With evGW@r2SCAN, we obtain for CaHf3O9Pb2 (Cmmm, #65) a computed VBM–CBM gap of 3.85 eV.

Calculations on Ni2NpSi2 (I4/mmm, #139) (+2.25% biaxial strain in the (110) plane) with PBEsol+SOC yield a magnetization M of 0.00 Bohr magnetons per atom.

Calculations on C9H6AuClN3PS3 (P-1, #2) with HSE06+D3 yield a longest center-to-vertex distance in the C coordination polyhedron of 1.312 Å.

With PET-MAD-S 1.6 (machine-learned potential), we obtain for Pt3V2 (Immm, #71) a lowest zone-center optical phonon frequency (negative if imaginary) of 82.58 cm⁻¹.